* W₄Te₇S (Cm, monoclinic): HSE06@PBE theoretical band gap 1.04 eV